Computed values

An O atom (bonded to 2 Ga and 2 Zn; 2.55 Å from the defect) at an O vacancy with one H 2.5 Å away (charge +1; as H on metal; the missing O was bonded to 3 Ga; the metals nearest to the vacant site are Ga at 1.8 Å, Ga at 2.2 Å, Ga at 2.3 Å, Zn at 2.8 Å and Ga at 3.1 Å) in amorphous In-Ga-Zn-O (In:Ga:Zn = 1:4:1) was studied in LAK on r2SCAN geometries (remark: such values missed their lab check; a learned potential made the glass), where its quadrupole coupling C_Q of ¹⁷O equals -2.19 MHz.

An O atom (bonded to 2 In and 2 Zn at 1.96 to 2.25 Å) in amorphous In-Ga-Zn-O (In:Ga:Zn = 2:1:3) (defect-free, quenched sample 3) was studied in LAK on r2SCAN geometries (remark: such values missed their lab check; a learned potential made the glass), where its quadrupole coupling C_Q of ¹⁷O equals 2.56 MHz.

An O atom (bonded to 2 In, 1 Ga and 1 Zn at 1.89 to 2.32 Å) in amorphous In-Ga-Zn-O (In:Ga:Zn = 2:3:1) (defect-free, quenched sample 7) was studied in r2SCAN with semicore states (remark: such values missed their lab check; a learned potential made the glass), where its quadrupole coupling C_Q of ¹⁷O equals 3.42 MHz.

An O atom (bonded to 2 Ga and 2 Zn at 1.85 to 2.17 Å) in amorphous In-Ga-Zn-O (In:Ga:Zn = 1:2:1) (defect-free, quenched sample 8) was studied in r2SCAN with semicore states (remark: such values missed their lab check; a learned potential made the glass), where its quadrupole coupling C_Q of ¹⁷O equals -2.04 MHz.

Within HSE06 on r2SCAN geometries, an O atom (bonded to 3 Ga; 2.44 Å from the defect) at interstitial H (charge -1; as a hydroxyl; nearest metals Ga at 2.4 Å, Ga at 2.5 Å, Ga at 2.6 Å, Ga at 2.6 Å and Ga at 2.9 Å) in amorphous form of Ga₂O₃ (remark: such values missed their lab check; a learned potential made the glass; metals trap two of the electrons; includes a lasting rearrangement of the glass) is found to have a quadrupole coupling C_Q of ¹⁷O of 5.97 MHz.

Within r2SCAN with semicore states, an O atom (bonded to 2 In and 2 Zn at 1.97 to 2.25 Å) in indium zinc oxide (amorphous, 1 In per 1 Zn) (defect-free, quenched sample 6) (remark: such values missed their lab check; a learned potential made the glass) is found to have a quadrupole coupling C_Q of ¹⁷O of -1.48 MHz.

An O atom (neighbours Zn at 2.09 Å (which has 4 O), In at 2.13 Å (6 O), In at 2.15 Å (5 O), In at 2.23 Å (6 O); 3.03 Å from the defect) at interstitial H (charge -1; as H on metal; nearest metals Zn at 1.7 Å, In at 2.0 Å, Ga at 3.0 Å, In at 3.3 Å and Zn at 3.4 Å) in amorphous In-Ga-Zn oxide (In:Ga:Zn = 3:2:1) was studied in DFT (r2SCAN) (remark: such values missed their lab check; a learned potential made the glass; usually not the lowest form at this charge; includes a lasting rearrangement of the glass), where its quadrupole coupling C_Q of ¹⁷O equals 1.59 MHz and its field-gradient asymmetry η equals 0.60.

An O atom (bonded to 2 In and 1 Ga; 3.43 Å from the defect) at an O vacancy holding one H (charge +1; as H on metal; the missing O was bonded to 2 In and 1 Zn; nearest metals In at 2.1 Å, Zn at 2.5 Å, Zn at 2.6 Å, In at 2.7 Å and Zn at 3.2 Å) in amorphous In-Ga-Zn-O (In:Ga:Zn = 2:1:2) was studied in LAK on r2SCAN geometries (remark: such values missed their lab check; a learned potential made the glass), where its quadrupole coupling C_Q of ¹⁷O equals 4.78 MHz.

An O atom (bonded to 4 Zn; 3.93 Å from the defect) at interstitial H (charge -1; as a hydroxyl; nearest metals Zn at 2.3 Å, Zn at 2.4 Å, Ga at 2.6 Å, Zn at 2.6 Å and In at 3.0 Å) in amorphous In-Ga-Zn-O (In:Ga:Zn = 1:3:6) was studied in HSE06 on r2SCAN geometries (remark: such values missed their lab check; a learned potential made the glass; metals trap two of the electrons, and in HSE06 such forms are almost never as stable as charge +1; includes a lasting rearrangement of the glass; the sign means little, as η is near 1), where its quadrupole coupling C_Q of ¹⁷O equals -1.63 MHz.

Within HSE06 on r2SCAN geometries, an O atom (bonded to 2 In and 2 Zn; 2.70 Å from the defect) at interstitial H (charge -1; as H on metal; nearest metals In at 1.8 Å, Zn at 2.0 Å, Ga at 2.7 Å, In at 2.8 Å and Zn at 2.9 Å) in amorphous In-Ga-Zn-O (In:Ga:Zn = 3:1:2) (remark: such values missed their lab check; a learned potential made the glass; usually not the lowest form at this charge; includes a lasting rearrangement of the glass) is found to have a quadrupole coupling C_Q of ¹⁷O of 2.56 MHz.

An O atom (bonded to 2 In and 2 Zn; 2.77 Å from the defect) at interstitial H (charge -1; as H on metal; nearest metals Zn at 1.6 Å, Zn at 1.7 Å, In at 2.9 Å, In at 3.3 Å and Zn at 3.6 Å) in indium zinc oxide (amorphous, 2 In per 1 Zn) was studied in LAK on r2SCAN geometries (remark: such values missed their lab check; a learned potential made the glass; usually not the lowest form at this charge; includes a lasting rearrangement of the glass), where its quadrupole coupling C_Q of ¹⁷O equals -1.74 MHz.

Within DFT (r2SCAN), an O atom (bonded to 1 In and 2 Ga; 3.91 Å from the defect) at interstitial H (charge -1; as H on metal; nearest metals Ga at 1.6 Å, In at 2.1 Å, In at 2.6 Å, In at 3.2 Å and In at 3.5 Å) in indium gallium oxide (amorphous, 2 In per 1 Ga) (remark: such values missed their lab check; a learned potential made the glass; usually not the lowest form at this charge) is found to have a quadrupole coupling C_Q of ¹⁷O of 3.72 MHz and a field-gradient asymmetry η of 0.35.

Within DFT (r2SCAN), an O atom (bonded to 3 Ga; 2.55 Å from the defect) at interstitial H (charge -1; as H on metal; nearest metals Zn at 1.7 Å, Ga at 1.7 Å, Ga at 2.7 Å, Zn at 2.8 Å and Zn at 3.1 Å) in gallium zinc oxide (amorphous, 1 Ga per 2 Zn) (remark: such values missed their lab check; a learned potential made the glass; usually not the lowest form at this charge) is found to have a quadrupole coupling C_Q of ¹⁷O of 5.43 MHz and a field-gradient asymmetry η of 0.11.

An O atom (bonded to 1 Ga and 3 Zn; 3.78 Å from the defect) at an O vacancy holding one H (charge -1; as H on metal; the missing O was bonded to 1 Ga and 3 Zn; nearest metals Zn at 1.6 Å, Zn at 2.2 Å, Zn at 2.2 Å, Ga at 2.3 Å and Zn at 3.3 Å) in gallium zinc oxide (amorphous, 1 Ga per 5 Zn) was studied in LAK on r2SCAN geometries (remark: such values missed their lab check; a learned potential made the glass; it may ionize in a larger cell; metals trap two of the electrons, and in HSE06 such forms are almost never as stable as charge +1), where its quadrupole coupling C_Q of ¹⁷O equals 1.79 MHz.

An O atom (bonded to 3 Ga; 2.07 Å from the defect) at an O vacancy with two H 3.9 and 4.1 Å away (charge 0; as two H on metals; the missing O was bonded to 3 Ga; the metals nearest to the vacant site are Ga at 2.1 Å, Ga at 2.1 Å, Ga at 2.8 Å, Ga at 2.9 Å and Ga at 2.9 Å) in indium gallium oxide (amorphous, 1 In per 5 Ga) was studied in DFT (r2SCAN) (remark: such values missed their lab check; a learned potential made the glass; includes a lasting rearrangement of the glass), where its quadrupole coupling C_Q of ¹⁷O equals 5.76 MHz and its field-gradient asymmetry η equals 0.14.

An O atom (bonded to 2 In and 1 Ga; 2.73 Å from the defect) at an O vacancy with one H 2.3 Å away (charge -1; as H on metal; the missing O was bonded to 3 In; the metals nearest to the vacant site are In at 1.5 Å, In at 1.9 Å, In at 2.3 Å, In at 3.1 Å and In at 3.5 Å) in amorphous In-Ga-Zn-O (In:Ga:Zn = 10:1:1) was studied in DFT (r2SCAN) (remark: such values missed their lab check; a learned potential made the glass; it may ionize in a larger cell; metals trap two of the electrons, and in HSE06 such forms are almost never as stable as charge +1), where its quadrupole coupling C_Q of ¹⁷O equals 4.03 MHz and its field-gradient asymmetry η equals 0.53.

An O atom (bonded to 2 Ga and 1 Zn; 2.97 Å from the defect) at an O vacancy with one H 2.8 Å away (charge -1; as H on metal; the missing O was bonded to 3 Ga; the metals nearest to the vacant site are Ga at 1.5 Å, Ga at 1.6 Å, Ga at 2.3 Å, Ga at 2.9 Å and Ga at 3.1 Å) in gallium zinc oxide (amorphous, 5 Ga per 1 Zn) was studied in DFT (r2SCAN) (remark: such values missed their lab check; a learned potential made the glass; metals trap two of the electrons), where its quadrupole coupling C_Q of ¹⁷O equals 6.33 MHz and its field-gradient asymmetry η equals 0.54.

Within LAK on r2SCAN geometries, an O atom (bonded to 2 In and 2 Ga at 1.96 to 2.20 Å) in indium gallium oxide (amorphous, 3 In per 1 Ga) (defect-free, quenched sample 8) (remark: such values missed their lab check; a learned potential made the glass) is found to have a quadrupole coupling C_Q of ¹⁷O of 2.67 MHz.

An O atom (bonded to 4 In; 2.80 Å from the defect) at interstitial H (charge -1; as H on metal; nearest metals In at 1.8 Å, In at 2.2 Å, In at 2.8 Å, In at 3.0 Å and In at 3.3 Å) in indium zinc oxide (amorphous, 5 In per 1 Zn) was studied in DFT (r2SCAN) (remark: such values missed their lab check; a learned potential made the glass; the structure isn't a minimum in HSE06; usually not the lowest form at this charge), where its quadrupole coupling C_Q of ¹⁷O equals -1.92 MHz and its field-gradient asymmetry η equals 0.35.

Within LAK on r2SCAN geometries, an O atom (bonded to 4 In at 2.14 to 2.41 Å) in amorphous In-Ga-Zn-O (In:Ga:Zn = 3:1:1) (defect-free, quenched sample 6) (remark: such values missed their lab check; a learned potential made the glass) is found to have a quadrupole coupling C_Q of ¹⁷O of 3.25 MHz.

Within LAK on r2SCAN geometries, an O atom (bonded to 1 In and 3 Zn at 1.90 to 2.08 Å) in indium zinc oxide (amorphous, 1 In per 5 Zn) (defect-free, quenched sample 6) (remark: such values missed their lab check; a learned potential made the glass) is found to have a quadrupole coupling C_Q of ¹⁷O of -2.44 MHz.

An O atom (bonded to 4 Zn; 3.41 Å from the defect) at interstitial H (charge -1; as H on metal; nearest metals Zn at 1.6 Å, Zn at 1.9 Å, In at 2.2 Å, Zn at 3.0 Å and In at 3.4 Å) in indium zinc oxide (amorphous, 1 In per 2 Zn) was studied in LAK on r2SCAN geometries (remark: such values missed their lab check; a learned potential made the glass; usually not the lowest form at this charge), where its quadrupole coupling C_Q of ¹⁷O equals 3.24 MHz.

Within r2SCAN with semicore states, an O atom (bonded to 2 Ga and 2 Zn at 1.88 to 2.24 Å) in gallium zinc oxide (amorphous, 2 Ga per 1 Zn) (defect-free, quenched sample 6) (remark: such values missed their lab check; a learned potential made the glass) is found to have a quadrupole coupling C_Q of ¹⁷O of -2.82 MHz.

An O atom (bonded to 3 In; 2.85 Å from the defect) at interstitial H (charge -1; as a hydroxyl; nearest metals In at 2.7 Å, In at 2.8 Å, In at 2.9 Å, In at 3.2 Å and In at 3.7 Å) in amorphous form of In₂O₃ was studied in LAK on r2SCAN geometries (remark: such values missed their lab check; a learned potential made the glass; metals trap two of the electrons, and in HSE06 such forms are almost never as stable as charge +1), where its quadrupole coupling C_Q of ¹⁷O equals 4.20 MHz.

Within DFT (r2SCAN), an O atom (bonded to 2 In and 2 Zn; 2.67 Å from the defect) at an O vacancy with one H 2.1 Å away (charge -1; as H on metal; the missing O was bonded to 2 Ga and 1 Zn; the metals nearest to the vacant site are Ga at 1.6 Å, Zn at 1.9 Å, Ga at 1.9 Å, Ga at 2.7 Å and Zn at 3.4 Å) in amorphous In-Ga-Zn-O (In:Ga:Zn = 2:1:1) (remark: such values missed their lab check; a learned potential made the glass; it may ionize in a larger cell; metals trap two of the electrons, and in HSE06 such forms are almost never as stable as charge +1) is found to have a quadrupole coupling C_Q of ¹⁷O of -3.40 MHz and a field-gradient asymmetry η of 0.21.

Within LAK on r2SCAN geometries, an O atom (bonded to 1 In and 2 Ga at 1.83 to 2.16 Å) (the lower in coupling of 2 such) in indium gallium oxide (amorphous, 1 In per 2 Ga) (defect-free, quenched sample 6) (remark: such values missed their lab check; a learned potential made the glass; the sign means little, as η is near 1) is found to have a quadrupole coupling C_Q of ¹⁷O of 3.43 MHz.

Within HSE06 on r2SCAN geometries, an O atom (bonded to 2 Ga and 1 Zn; 2.85 Å from the defect) at an O vacancy (charge +2; the missing O was bonded to 2 Ga and 1 Zn; nearest metals Ga at 1.7 Å, Ga at 2.0 Å, Zn at 2.3 Å, Ga at 2.6 Å and Ga at 2.7 Å) in gallium zinc oxide (amorphous, 1 Ga per 1 Zn) (remark: such values missed their lab check; a learned potential made the glass) is found to have a quadrupole coupling C_Q of ¹⁷O of 5.96 MHz.

An O atom (bonded to 4 Zn; 3.05 Å from the defect) at interstitial H (charge +1; as a hydroxyl; nearest metals Zn at 2.3 Å, Zn at 2.5 Å, In at 2.6 Å, In at 2.9 Å and Zn at 2.9 Å) in indium zinc oxide (amorphous, 1 In per 3 Zn) was studied in DFT (r2SCAN) (remark: such values missed their lab check; a learned potential made the glass; includes a lasting rearrangement of the glass), where its quadrupole coupling C_Q of ¹⁷O equals 1.64 MHz and its field-gradient asymmetry η equals 0.65.

An O atom (bonded to 3 In and 1 Ga at 1.86 to 2.43 Å) in amorphous In-Ga-Zn-O (In:Ga:Zn = 4:1:1) (defect-free, quenched sample 6) was studied in LAK on r2SCAN geometries (remark: such values missed their lab check; a learned potential made the glass; the sign means little, as η is near 1), where its quadrupole coupling C_Q of ¹⁷O equals -2.52 MHz.

Within DFT (r2SCAN), an O atom (bonded to 1 In, 1 Ga and 2 Zn; 3.02 Å from the defect) at interstitial H (charge -1; as a hydroxyl; nearest metals Ga at 2.4 Å, Ga at 2.7 Å, Ga at 2.7 Å, In at 2.7 Å and In at 2.8 Å) in amorphous In-Ga-Zn oxide (In:Ga:Zn = 1:3:2) (remark: such values missed their lab check; a learned potential made the glass; metals trap two of the electrons, and in HSE06 such forms are almost never as stable as charge +1) is found to have a quadrupole coupling C_Q of ¹⁷O of 3.06 MHz and a field-gradient asymmetry η of 0.57.

Within LAK on r2SCAN geometries, an O atom (bonded to 1 Ga and 2 Zn at 1.81 to 1.94 Å) in amorphous In-Ga-Zn oxide (In:Ga:Zn = 1:1:2) (defect-free, quenched sample 7) (remark: such values missed their lab check; a learned potential made the glass) is found to have a quadrupole coupling C_Q of ¹⁷O of 4.43 MHz.